First-principles data

crystal & symmetry & method & V/N [Å³/atom] \\
\hline
AlPdY4Zn2 & R-3m & PBEsol & 21.7 \\